DFT results

## 2H-MoS$_2$:Se (P63/mmc, [Se] = 3.7×10²⁰ cm⁻³, 1% of S sites), bulk layered material, ordered neutral dopants, lattice constants fixed at pristine r2SCAN+rVV10 values, SOC neglected
r²SCAN on r²SCAN+rVV10 geometries results
remark: not checked against measurements
number of free carriers per dopant atom in the host bands: 0.00

## 2H-WSe$_2$:Mo (P63/mmc, [Mo] = 6.7×10²⁰ cm⁻³, 4.17% of W sites), bulk layered material, ordered neutral dopants, lattice constants fixed at pristine r2SCAN+rVV10 values, SOC neglected
TASK on r²SCAN+rVV10 geometries results
remark: not checked against measurements
number of free carriers per dopant atom in the host bands: 0.00

## heavily doped InP (F-43m) with 3.12% substitution of In by B ([B] = 6.1×10²⁰ cm⁻³), ordered neutral dopants, r2SCAN+rVV10 lattice parameters of the pristine host, spin-orbit coupling neglected
HSE06 on r²SCAN geometries results
remark: not checked against measurements
number of free carriers per dopant atom in the host bands: 0.00
calculated energy gap of the pure host crystal: 1.393 eV
calculated energy gap between the highest occupied and lowest unoccupied bands of the doped cell on the k-point mesh: 1.242 eV

## P-4m2 phase of GaAlAs$_2$ with oxygen substituted for 3.12% of its arsenic atoms (6.8×10²⁰ dopants per cm³), chemically ordered alloy, neutral supercell dopants, host r2SCAN lattice constants, m site symmetry, SOC neglected
LAK on r²SCAN geometries results
remark: not checked against measurements; another form is close in energy, and other methods may prefer it; one dopant per cell can't show mixed charge states
number of free carriers per dopant atom in the host bands: 0.00

## InAlP2 (P-4m2) with Sn on 12.5% of the Al sites (1.4×10²¹ cm⁻³), ordered alloy, periodic array of neutral dopants, at the undoped r2SCAN lattice, no spin-orbit coupling
LAK on r²SCAN geometries results
remark: not checked against measurements; one dopant per cell can't show mixed charge states
number of free carriers per dopant atom in the host bands: 0.00

## Mo_Ga-doped α-Ga$_2$O$_3$ (R-3c) at 6.25% Ga-site occupancy (2.6×10^21 cm^-3), periodic charge-neutral doping, pristine r2SCAN lattice constants, SOC not included
TASK on r²SCAN geometries results
remark: not checked against measurements; one dopant per cell can't show mixed charge states
number of free carriers per dopant atom in the host bands: 0.00

## anatase TiO2 (I41/amd) with Hf on 1.56% of the Ti sites (4.6×10²⁰ cm⁻³), periodic array of neutral dopants, at the undoped r2SCAN lattice, no spin-orbit coupling
TASK on r²SCAN geometries results
remark: not checked against measurements
number of free carriers per dopant atom in the host bands: 0.00

## α-Ga2O3 (R-3c) with Nb on 6.25% of the Ga sites (2.6×10²¹ cm⁻³), periodic array of neutral dopants, at the undoped r2SCAN lattice, no spin-orbit coupling
HSE06 on r²SCAN geometries results
remark: not checked against measurements; one dopant per cell can't show mixed charge states
number of free carriers per dopant atom in the host bands: 0.00

## heavily doped InP (F-43m) with 1.56% substitution of P by As ([As] = 3.1×10²⁰ cm⁻³), ordered neutral dopants, r2SCAN+rVV10 lattice parameters of the pristine host, spin-orbit coupling neglected
LAK on r²SCAN geometries results
remark: not checked against measurements
number of free carriers per dopant atom in the host bands: 0.00

## 2H-WSe2 (P63/mmc) with Te on 2.08% of the Se sites (6.7×10²⁰ cm⁻³), bulk layered crystal, periodic array of neutral dopants, at the undoped r2SCAN+rVV10 lattice, no spin-orbit coupling
r²SCAN on r²SCAN+rVV10 geometries results
remark: not checked against measurements
number of free carriers per dopant atom in the host bands: 0.00

## β-phase Ga$_2$O$_3$ (C2/m) at a doping level of 1.6×10²¹ cm⁻³ (P substituting for 4.17% of the Ga atoms), ordered array of neutral impurities, 4 nearest-neighbor O, pure host's r2SCAN lattice, local symmetry C$_s$, spin-orbit coupling neglected
LAK on r²SCAN geometries results
remark: not checked against measurements; another form is close in energy, and other methods may prefer it; one dopant per cell can't show mixed charge states
number of free carriers per dopant atom in the host bands: 0.00

## HfS2 (P-3m1) with P on 2.08% of the S sites (6.2×10²⁰ cm⁻³), bulk layered material, ordered neutral dopants, lattice constants fixed at pristine r2SCAN+rVV10 values, SOC neglected
r²SCAN on r²SCAN+rVV10 geometries results
remark: not checked against measurements; one dopant per cell can't show mixed charge states
number of free carriers per dopant atom in the host bands: 0.00

## 2H-WSe$_2$:Te (P63/mmc, [Te] = 3.2×10²⁰ cm⁻³, 1% of Se sites), bulk layered material, ordered neutral dopants, lattice constants fixed at pristine r2SCAN+rVV10 values, SOC neglected
r²SCAN on r²SCAN+rVV10 geometries results
remark: not checked against measurements
number of free carriers per dopant atom in the host bands: 0.00

## 4H-SiC (P63mc) with a substitutional Ti concentration of 1.3×10²¹/cm³ (2.78% of C lattice sites), neutral dopants periodically arranged on quasi-cubic sites (4 Si neighbors, C$_s$ symmetry), undoped lattice constants from r2SCAN, SOC omitted
LAK on r²SCAN geometries results
remark: not checked against measurements
number of free carriers per dopant atom in the host bands: 0.00

## cubic diamond (Fd-3m) with 0.781% substitution of C by Ge (dopant density 1.4×10²¹ cm⁻³), periodic charge-neutral doping, pristine r2SCAN lattice constants, SOC not included
HSE06 on r²SCAN geometries results
remark: not checked against measurements
number of free carriers per dopant atom in the host bands: 0.00
calculated energy gap of the pure host crystal: 5.295 eV
calculated energy gap between the highest occupied and lowest unoccupied bands of the doped cell on the k-point mesh: 5.137 eV

## InAs (F-43m) with F on 3.12% of the As sites (5.6×10²⁰ cm⁻³), periodic array of neutral dopants, at the undoped r2SCAN+rVV10 lattice, site symmetry mm2, no spin-orbit coupling
r²SCAN results
remark: not checked against measurements; one dopant per cell can't show mixed charge states
number of free carriers per dopant atom in the host bands: 0.00

## ZnO (P63mc) with Mn on 2.78% of the Zn sites (1.2×10²¹ cm⁻³), periodic array of neutral dopants, at the undoped r2SCAN lattice, no spin-orbit coupling
HSE06 on r²SCAN geometries results
remark: not checked against measurements; one dopant per cell can't show mixed charge states
number of free carriers per dopant atom in the host bands: 0.00

## β-phase Ga$_2$O$_3$ (C2/m) at a doping level of 1.6×10²¹ cm⁻³ (Bi substituting for 4.17% of the Ga atoms), ordered array of neutral impurities, 6 nearest-neighbor O, pure host's r2SCAN lattice, local symmetry C$_s$, spin-orbit coupling neglected
TASK on r²SCAN geometries results
remark: not checked against measurements; one dopant per cell can't show mixed charge states
number of free carriers per dopant atom in the host bands: 0.00

## 4H-SiC (P63mc) with a substitutional Mn concentration of 3.0×10²¹/cm³ (6.25% of Si lattice sites), uncharged dopants in a regular array, each on a quasi-cubic site next to 4 carbon atoms, r2SCAN lattice as before doping, 3m symmetry at the dopant, SOC ignored
r²SCAN results
remark: not checked against measurements; another form is close in energy, and other methods may prefer it; one dopant per cell can't show mixed charge states
number of free carriers per dopant atom in the host bands: 0.00

## 2H-MoTe$_2$:Ru (P63/mmc, [Ru] = 5.4×10²⁰ cm⁻³, 4.17% of Mo sites), 3D bulk layered phase, charge-neutral ordered dopants, undoped r2SCAN+rVV10 cell, mm2 dopant site, no spin-orbit
r²SCAN on r²SCAN+rVV10 geometries results
remark: not checked against measurements; another form is close in energy, and other methods may prefer it; one dopant per cell can't show mixed charge states
number of free carriers per dopant atom in the host bands: 0.00

## F-43m AlAs with [C_Al] = 1.4×10²¹ cm⁻³ (6.25% of Al sites), periodic charge-neutral doping, pristine r2SCAN lattice constants, SOC not included
HSE06 on r²SCAN geometries results
remark: not checked against measurements; one dopant per cell can't show mixed charge states
number of free carriers per dopant atom in the host bands: 0.00

## F-43m GaAs with [Sb_As] = 1.4×10²¹ cm⁻³ (6.25% of As sites), periodic charge-neutral doping, pristine r2SCAN lattice constants, SOC not included
TASK on r²SCAN geometries results
remark: not checked against measurements
number of free carriers per dopant atom in the host bands: 0.00

## Si (Fd-3m) doped with 0.781 at.% substitutional Pb (3.9×10²⁰ cm⁻³), periodic charge-neutral doping, pristine r2SCAN lattice constants, SOC not included
TASK on r²SCAN geometries results
remark: not checked against measurements
number of free carriers per dopant atom in the host bands: 0.00

## 2H-WSe$_2$:Tc (P63/mmc, [Tc] = 6.7×10²⁰ cm⁻³, 4.17% of W sites), 3D bulk layered phase, charge-neutral ordered dopants, undoped r2SCAN+rVV10 cell, mm2 dopant site, no spin-orbit
TASK on r²SCAN+rVV10 geometries results
remark: not checked against measurements; another form is close in energy, and other methods may prefer it; one dopant per cell can't show mixed charge states
number of free carriers per dopant atom in the host bands: 0.00

## SiC (polytype 4H, P63mc) with 7.6×10²⁰ cm⁻³ of V impurities at 1.56% occupancy of the Si sublattice, neutral dopants periodically arranged on quasi-cubic sites (4 C neighbors, C$_s$ symmetry), undoped lattice constants from r2SCAN, SOC omitted
TASK on r²SCAN geometries results
remark: not checked against measurements; another form is close in energy, and other methods may prefer it; one dopant per cell can't show mixed charge states
number of free carriers per dopant atom in the host bands: 0.00

## Mn-doped GaN (P63mc, 2.78% of Ga sites substituted, 1.2×10²¹ cm⁻³), neutral dopants in a periodic supercell, lattice constants fixed at the undoped r2SCAN values, 3m site symmetry, without SOC
LAK on r²SCAN geometries results
remark: not checked against measurements; one dopant per cell can't show mixed charge states
number of free carriers per dopant atom in the host bands: 0.00

## W-doped Zn$_2$SnO$_4$ (P$_{4122}$), 12.5% W_Sn, 1.5×10²¹ cm⁻³, periodic charge-neutral doping, pristine r2SCAN lattice constants, SOC not included
TASK on r²SCAN geometries results
remark: not checked against measurements; one dopant per cell can't show mixed charge states
number of free carriers per dopant atom in the host bands: 0.00

## heavily doped InP (F-43m) with 3.12% substitution of P by Sb ([Sb] = 6.1×10²⁰ cm⁻³), ordered neutral dopants, r2SCAN+rVV10 lattice parameters of the pristine host, spin-orbit coupling neglected
LAK on r²SCAN geometries results
remark: not checked against measurements
number of free carriers per dopant atom in the host bands: 0.00

## 2H-MoS2 (P63/mmc) with Cl on 2.08% of the S sites (7.7×10²⁰ cm⁻³), bulk layered crystal, periodic array of neutral dopants, at the undoped r2SCAN+rVV10 lattice, site symmetry m, no spin-orbit coupling
LAK on r²SCAN+rVV10 geometries results
remark: not checked against measurements; another form is close in energy, and other methods may prefer it; one dopant per cell can't show mixed charge states
number of free carriers per dopant atom in the host bands: 0.00

## heavily doped InP (F-43m) with 3.12% substitution of In by Zr ([Zr] = 6.1×10²⁰ cm⁻³), periodic array of neutral dopants, undoped r2SCAN+rVV10 lattice, site symmetry -42m, no SOC
LAK on r²SCAN geometries results
remark: not checked against measurements; another form is close in energy, and other methods may prefer it; one dopant per cell can't show mixed charge states
number of free carriers per dopant atom in the host bands: 0.00

## P-4m2 phase of Si$_3$Ge with nitrogen substituted for 0.694% of its silicon atoms (2.5×10²⁰ dopants per cm³), ordered alloy, q = 0 dopants in a periodic supercell, 4 Si first neighbours, undoped-host r2SCAN lattice parameters, site symmetry C$_s$, scalar-relativistic
TASK on r²SCAN geometries results
remark: not checked against measurements; one dopant per cell can't show mixed charge states
number of free carriers per dopant atom in the host bands: 0.00

## HfS2 (P-3m1) with Re on 11.1% of the Hf sites (1.7×10²¹ cm⁻³), bulk layered crystal, periodic array of neutral dopants, at the undoped r2SCAN+rVV10 lattice, no spin-orbit coupling
r²SCAN on r²SCAN+rVV10 geometries results
remark: not checked against measurements; one dopant per cell can't show mixed charge states
number of free carriers per dopant atom in the host bands: 0.00